Simulation summary

RbInMo₂O₈ (space group No. 164), neutral molybdenum vacancy, simulation box of 36 atoms by LDA -> M_tot per cell 6 μB, maximum local spin moment 1.817 μB
K₃Ag₃Os₃I₂Cl₁₆ (space group No. 1), near configuration by PBEsol -> M_tot per cell 6 μB, maximum local spin moment 1.113 μB, defect pairing energy (negative when pairing is favourable) -0.093 eV
O1-NiO2 (space group P-3m1), P substituting for O, 1 in 18 by LDA (remark: doubtful) -> M_tot per cell 0.208 μB, maximum local spin moment 0.036 μB
Cs₂Sb₂Al₂O₇ (space group No. 164), barium-for-cesium substitution, 1 out of 6 by revM11 (remark: doubtful) -> M_tot per cell 1 μB
Mg₂CdZn₂Te₅ (space group No. 119), bismuth-for-magnesium substitution, 1 out of 6 by BEEF-vdW -> M_tot per cell 1.003 μB, maximum local spin moment 0.284 μB
Ga7AlTe4Se4 (space group P3m1), Ge substituting for Ga (site 5 of 7), 1 in 21 by CAM-B3LYP (remark: doubtful) -> M_tot per cell 1 μB
MgHgZn₂S₄ (space group No. 121), copper-for-mercury substitution, 1 out of 4 by PBEsol+SOC (remark: doubtful) -> M_tot per cell 0.406 μB, maximum local spin moment 0.155 μB, maximum on-site orbital magnetic moment (absolute value) 0.015 μB
Cd2HgS2Te (space group I-4m2), Au substituting for Cd, 1 in 10 by r2SCAN+D3(BJ)-ATM -> M_tot per cell 0.996 μB, maximum local spin moment 0.188 μB
ScAg3As2O7N (space group Cm), far pair by PBEsol -> M_tot per cell 1.996 μB, maximum local spin moment 0.455 μB
beta-InSe (space group No. 194), tungsten-for-selenium substitution, 1 out of 16 by r2SCAN+rVV10 -> M_tot per cell 2 μB, maximum local spin moment 1.457 μB
TaFe₂Al (space group No. 123), silicon-for-aluminum substitution, 1 out of 8 by r2SCAN+rVV10 (remark: doubtful: the moment doesn't fit the electron count, so bands are partly filled on this k-mesh) -> M_tot per cell 0.784 μB, maximum local spin moment 0.107 μB
NiWO₄ (space group No. 12), antimony-for-nickel substitution (site 2 of 2), 1 out of 4 by LDA+U -> M_tot per cell 5 μB, maximum local spin moment 1.616 μB
HfTiGe₂O₈ (space group No. 47), nitrogen-for-oxygen substitution (next to 2 Ge and 1 Ti), 1 out of 32 by r2SCAN -> M_tot per cell 1 μB, maximum local spin moment 0.747 μB
Sr₅Cu₂O₈ (space group No. 139), neutral boron interstitial defect, simulation box of 45 atoms by AM05 (remark: doubtful) -> M_tot per cell 0.288 μB, maximum local spin moment 0.120 μB
NaC₄N₃ (space group No. 2), boron-for-carbon substitution (site 2 of 4), 6.25% B-doped by r2SCAN -> M_tot per cell 1 μB, maximum local spin moment 0.228 μB
zinc-blende AlAs (space group F-43m), neutral As vacancy, 54-atom cell by HSEsol (remark: doubtful) -> M_tot per cell 1 μB
Mg₃MnO₄ (space group No. 65), neutral manganese vacancy, simulation box of 32 atoms by PBEsol+SOC -> M_tot per cell 4.969 μB, maximum local spin moment 4.306 μB, maximum on-site orbital magnetic moment (absolute value) 0.028 μB
ZrTiGe2O8 (space group Cm), neutral H interstitial, 36-atom cell by r2SCAN+D3(BJ) -> M_tot per cell 1 μB, maximum local spin moment 0.560 μB
Mn₂CoAl (space group No. 216), vanadium-for-manganese substitution (next to 4 Co and 4 Mn), 1 out of 16 by r2SCAN+rVV10 (remark: doubtful) -> M_tot per cell 62 μB, maximum local spin moment 3.760 μB
GaAl6Sb7 (space group R3m), neutral Sb vacancy (site 7 of 7), 42-atom cell by HSE06 (remark: doubtful) -> M_tot per cell 0.500 μB, maximum local spin moment 0.076 μB
CsZnAs (space group No. 12), tin-for-arsenic substitution, 1 out of 12 by AM05 (remark: doubtful) -> M_tot per cell 0.332 μB, maximum local spin moment 0.167 μB
MgVO₂ (space group No. 141), sodium-for-magnesium substitution, 1 out of 8 by BLYP (remark: doubtful) -> M_tot per cell 0.221 μB, maximum local spin moment 2.278 μB
palmierite-type Ba₃Nb₂O₈ (space group No. 166), lutetium-for-barium substitution (6-fold site), 1 out of 12 by r2SCAN (remark: doubtful) -> M_tot per cell 0.455 μB, maximum local spin moment 0.018 μB
LiCa₂NSe (space group No. 123), carbon-for-nitrogen substitution, 1 out of 8 by GAM -> M_tot per cell 1 μB, maximum local spin moment 0.399 μB
BaCrP₂O₇ (space group No. 2), gallium-for-chromium substitution, 1 out of 4 by SOGGA11 -> M_tot per cell 13 μB, maximum local spin moment 3.713 μB
CsFeF₄ (space group No. 129), barium-for-cesium substitution (site 2 of 2), 1 out of 4 by revPBE0 (remark: not the ground state) -> M_tot per cell 19 μB, maximum local spin moment 4.242 μB
Mg₃VO₄ (space group No. 221), neutral vanadium vacancy, simulation box of 32 atoms by HLE17 (remark: doubtful: the moment doesn't fit the electron count, so bands are partly filled on this k-mesh) -> M_tot per cell 1.47 μB, maximum local spin moment 2.536 μB
MoO3-II (space group P21/m), P substituting for Mo, 25% P by r2SCAN+rVV10 -> M_tot per cell 1 μB, maximum local spin moment 0.570 μB
TiVO₄ (space group No. 26), neutral titanium vacancy, simulation box of 24 atoms by LDA -> M_tot per cell 0.000 μB, maximum local spin moment 0.000 μB
wurtzite MgTe (space group No. 186), iridium-for-magnesium substitution, 4.17% Ir-doped by r2SCAN -> M_tot per cell 3 μB, maximum local spin moment 1.619 μB
K2AuSb (space group Cmcm), neutral Sb vacancy, 32-atom cell by PBEsol (remark: doubtful: the moment doesn't fit the electron count, so bands are partly filled on this k-mesh) -> M_tot per cell 0.750 μB, maximum local spin moment 0.030 μB
LiCoC₄O₄ (space group No. 215), boron-for-carbon substitution, 25% B-doped by TASK -> M_tot per cell 1.001 μB, maximum local spin moment 0.640 μB